{"formula": "SbBiSeTe2", "case": "two-dimensional (2D) nanosheet", "xc": "PBEsol+D3", "remark": "doubtful", "electron affinity [eV]": 4.41}
{"formula": "MoSe2", "case": "two-dimensional (2D) nanosheet", "xc": "rev-vdW-DF2", "electron affinity [eV]": 4.03}
{"formula": "Sb2Se3", "case": "two-dimensional (2D) nanosheet, 180°-twisted bilayer, Se-on-Se stacking", "xc": "revPBE+D3(BJ)", "electron affinity [eV]": 4.68}
{"formula": "GaSe", "case": "two-dimensional (2D) nanosheet, 180°-twisted bilayer, Se-on-Se stacking", "xc": "PBEsol+D3(BJ)", "electron affinity [eV]": 3.62}